Calculations on largely disordered VY/Al2O3, with 4.5 O/nm² at the interface with r²SCAN (remark: a learned potential made the glass; this method failed its lab check) yield an effective work function (EWF) of 3.007 eV.